DFT results

compound	space group	case	method	remark	result
ZrIr	Cmcm	-	r2SCAN	-	highest mode slope 1.9 cm-1/GPa; highest mode Gruneisen parameter 1.56; least Gruneisen parameter of modes from 50 cm-1 1.0; bulk modulus 200 GPa
Sr2Ca(PO4)2	R-3m	-	r2SCAN	-	energy above hull 14 meV/atom; cohesive energy 5.85 eV/atom; density 4.18 g/cm³
Rb2NaMnO4	P21/m	-	r2SCAN+U	-	rms displacement at 298 K (Mn, a) 0.112 Å; rms displacement at 298 K (Mn, b) 0.103 Å; rms displacement at 298 K (Mn, c) 0.088 Å; rms displacement at 298 K (O, a) 0.157 Å; rms displacement at 298 K (O, b) 0.145 Å; rms displacement at 298 K (O, c) 0.131 Å
Bi3O2Se3	I4/mmm	-	r2SCAN+rVV10	-	volume 22.6 Å³ per atom
In2GeTe4	I-42m	-	r2SCAN+rVV10	has imaginary modes	most imaginary phonon frequency -24 cm-1
YAuSe2	Pmn21	-	r2SCAN and r2SCAN+rVV10	-	refractive indices for light polarised (along a) 2.782; refractive indices for light polarised (along b) 3.062; refractive indices for light polarised (along c) 2.911
δ′-SrSiO3	P21/c	at 300 K	r2SCAN	-	frequency below which heat is carried in 100 nm grains (50%) 60 cm-1; frequency below which heat is carried in 100 nm grains (90%) 179 cm-1
Tb3WO6(BO3)	P63	-	r2SCAN	signs depend on the cell's orientation	Pockels coefficient (r33) 1.76 pm/V; Pockels coefficient (r13) 0.16 pm/V; Pockels coefficient (r41) -0.11 pm/V; Pockels coefficient (r51) -0.09 pm/V